Simulation summary

When Hf3TiN4 in R-3m is calculated with anisotropic Eliashberg theory in r2SCAN, the superconducting transition temperature from anisotropic Eliashberg theory with the r2SCAN functional is 12.1 K.
We ran anisotropic Eliashberg theory in r2SCAN on Pr₂Er₃Se₆ (praseodymium erbium selenide) in No. 12 and found that its superconducting transition temperature from anisotropic Eliashberg theory with the r2SCAN functional is 0.3 K.
When the Zr-Zn-Bi compound Zr₆ZnBi₂ in No. 189 is calculated with anisotropic Eliashberg theory in r2SCAN, the superconducting transition temperature from anisotropic Eliashberg theory with the r2SCAN functional is 0.0 K.
When NiPdSi₂ (nickel palladium silicide) in No. 26 is calculated with anisotropic Eliashberg theory in r2SCAN, the superconducting transition temperature from anisotropic Eliashberg theory with the r2SCAN functional is 0.1 K.
We ran anisotropic Eliashberg theory in r2SCAN on the Lu-Mg-Pb compound LuMgPb in No. 139 and found that its superconducting transition temperature from anisotropic Eliashberg theory with the r2SCAN functional is 0.0 K.
When the Pd-Ag-Ga compound Pd₂AgGa in No. 123 is calculated with anisotropic Eliashberg theory in r2SCAN, the superconducting transition temperature from anisotropic Eliashberg theory with the r2SCAN functional is 0.0 K.
When Ti₂C (dititanium carbide) in No. 227 is calculated with anisotropic Eliashberg theory in r2SCAN, the superconducting transition temperature from anisotropic Eliashberg theory with the r2SCAN functional is 0.0 K.
When Sc2TiN3 in I4/mmm is calculated with anisotropic Eliashberg theory in r2SCAN, the superconducting transition temperature from anisotropic Eliashberg theory with the r2SCAN functional is 10.6 K.